First-principles data

HSE06 predicts that V_O in a-In-Ga-O (In:Ga = 1:5) (180-atom model no. 5) (remark: a learned potential made the glass; not checked against measurements) has a percolation barrier for migration, referenced to the deepest site, charge +2 of 1.58 eV.

r2SCAN-D4//ωB97X-D3(BJ) predicts that the gas-phase ion-pair formation e⁻ + TiCpF2 → TiCpF⁺ + F⁻ + e⁻ (remark: not checked against measurements) has a thermodynamic threshold (T = 0 K) of 9.40 eV.

HSE06 gives magnesium substituting for gallium near the interface of amorphous Al2O3 on amorphous InGaZnO4 (in the amorphous InGaZnO4, 2.3 Å away from interface 1) (remark: one site in one model; a metastable level; the glass itself may hold the carrier; includes a wider rearrangement of the stack; this method missed its lab check) a (+1/0) charge transition level above the a-InGaZnO4 VBM of 2.10 eV.

r2SCAN predicts that an O atom (bonded to 1 In, 1 Ga and 1 Zn at 1.82 to 2.26 Å) in a-InGaZnO4 (low density, 5.53 g/cc) (no defects, quench #2) (remark: such values missed their lab check; a learned potential made the glass) has a ¹⁷O quadrupole coupling constant (C_Q) of 4.76 MHz and a quadrupolar asymmetry of 0.36.